First-principles data

| Compound | Case | Theory | Remark | Stable charge state across the Si0.75Ge0.25 band gap [e] |
|---|---|---|---|---|
| Si dangling bond (backed by one Ge, one O and one Si) with added OH near the interface of HfO2/SiO2 on Si0.75Ge0.25(001) strained to Si | 0.6 Å into the Si0.75Ge0.25 from interface 1, its upper (001) face against SiO2 | HSE06 | one site in one model; shallow levels aren't counted; a lower structure may be missing | 0.00 |
| O dangling bond (backed by one Si) with added H near the interface of SiO2 on Si0.75Ge0.25(110) strained to Si | a-SiO2 side of interface 1, d = 5.8 Å | HSE06 | one site in one model; shallow levels aren't counted; a lower structure may be missing | 0.00 |